Calculated properties

Q: What does PET-OMat-S (machine-learned potential) give for BaTiP$_2$ in P4/nmm?
A: The lowest q = 0 optical phonon frequency ν$_{opt}$ (minus sign if imaginary) is 53.06 1/cm.

Q: What does GGA-PBEsol give for Ag$_2$F$_3$ in P4/mmm?
A: The mean atomic volume is 17.4 Å^3/atom.

Task: estimate the GGA-PBEsol result for YGaAl$_2$N$_4$ in C2/m.
Answer: conduction-band effective mass 0.44 m_e

Task: estimate the rVV10 result for O in P4$_1$2$_1$2 (at 4 gigapascals) (remark: doubtful).
Answer: lattice parameter a 3.561 angstrom, unit-cell edge length c 8.242 angstrom, nearest-neighbor distance averaged over all atoms 1.226 angstrom, shortest center-to-vertex distance in the O coordination polyhedron 1.226 angstrom, longest O bond length in the first coordination shell 1.226 angstrom and change in cell volume -25.91 %

Task: estimate the HSE12s result for Nb$_3$Ru$_4$In in R$\bar{3}$m (-1.5% (0001) biaxial strain).
Answer: mean atomic volume 15.3 Å^3/atom

Task: estimate the mBJ result for BaAgPO$_4$ in I$\bar{4}$.
Answer: median optical transition energy 13.57 eV

Q: What does BEEF-vdW give for WAg$_5$Zn$_4$ in P4/mmm?
A: The DOS within ~0.2 eV of E$_F$ is 0.367 states/eV per atom.

Q: What does r²SCAN+SOC give for TiGe2 in I4/mmm?
A: The DOS within ~0.2 eV of E$_F$ is 0.869 states/eV per atom and the ⟨v$_F$⟩ is 4.535 10⁵ m/s.

Task: estimate the GGA-PBEsol result for SrLa$_2$S$_2$F$_4$ in I4/mmm (remark: without LO-TO splitting).
Answer: highest-frequency Γ mode without LO–TO splitting 378 1/cm

Q: What does r²SCAN give for AlB$_4$NP$_4$ in R3m?
A: The crystal density is 2.882 g/cm³, the nearest-neighbor distance averaged over all atoms is 1.901 angstrom, the lattice parameter a is 3.197 angstrom, the unit-cell edge length c is 40.64 angstrom and the average Al-site bond length (4 nearest neighbors) is 2.257 angstrom.

Task: estimate the PET-OMat-S (machine-learned potential) result for Hf$_5$Mo$_4$ in P$\bar{3}$m1.
Answer: elastic constant C$_{44}$ 38.37 GPa, ν$_{VRH}$ 0.380, longitudinal acoustic velocity (polycrystalline average) 3.854 km s⁻¹, transverse elastic wave velocity in the polycrystal 1.698 km s⁻¹ and elastic Debye temperature θ$_D$ 214.0 K

Q: What does SevenNet-0 (machine-learned potential) give for K$_2$CuAuCl$_6$ in I4/mmm (+0.5% (001) biaxial strain)?
A: The strain-induced change in total energy is 0.101 meV/atom and the average in-plane normal stress (+ tensile, − compressive) is 0.115 GPa.

Q: What does AM05 give for TiPdSi in Pnma (remark: doubtful: it includes the strain energy of another functional's geometry)?
A: The ΔH$_f$ is -0.94 eV/atom.

Task: estimate the r²SCAN result for Sr4SSe3 in Cmmm (remark: doubtful).
Answer: conduction-band effective mass 0.40 m_e

Q: What does SCAN give for Cs$_2$AgBiBr$_6$ double perovskite?
A: The mean atomic volume is 36.0 Å^3/atom.

Task: estimate the HSE06 result for Li$_2$InICl$_2$ in I$\bar{4}$2m.
Answer: mean atomic volume 27.2 Å^3/atom

Q: What does GGA-PBEsol give for CoAu$_2$NiIn in P3m1?
A: The magnetization M is 0.29 μB per atom.

Task: estimate the rVV10 result for C$_{16}$H$_{10}$CdN$_4$S$_4$ in C2.
Answer: ΔH$_f$ -0.04 eV/atom

Task: estimate the GGA-PBEsol result for Cs$_2$CuAuCl$_6$ in I4/mmm.
Answer: ΔH$_f$ -1.18 eV/atom

Q: What does HSE06 give for MgSn2Se3 in Immm (remark: doubtful: it includes the strain energy of another functional's geometry)?
A: The ΔH$_f$ is -0.69 eV/atom.

Task: estimate the GGA-PBEsol result for MnPt$_7$ in I4/mmm (uniaxial strain ε = +0.75% along [001]).
Answer: DOS within ~0.4 eV of E$_F$ 1.133 states/eV per atom and largest local magnetic moment (spin contribution) 3.830 Bohr magnetons

Task: estimate the r²SCAN result for Co3CuNi2 in P3m1 (on the lattice of Co3PtNi2).
Answer: magnetization M 1.14 μB per atom

Task: estimate the WC result for Cs$_5$AgAs$_2$ in R$\bar{3}$m.
Answer: elastic Debye temperature θ$_D$ 114.1 K

Task: estimate the HSE06+D3 result for SiF$_4$ in C2/c (cell parameters taken from GeF$_4$).
Answer: calculated E$_g$ (direct) 10.28 eV